Q: What does r2SCAN give for P hopping between interstitial positions in IrSi (space group Pnma) (at rest P takes a site of Si and pushes that atom out, at the highest saddle for diffusion within the (001) plane, P next to 1 Si and 4 Ir, host Si displaced off the lattice sites)?
A: The minimum P-Si distance is 2.13 Å, the minimum P-Ir distance is 2.18 Å and the off-center displacement of P from the vacancy at the nearest ideal Si site is 0.77 Å.

Q: What does r2SCAN give for P bound to the W vacancy in Si2W (space group I4/mmm) (P next to 7 Si and 1 W)?
A: The minimum P-Si distance is 2.26 Å, the minimum P-W distance is 2.67 Å and the off-center displacement of P from the vacancy at the nearest ideal W site is 0.73 Å.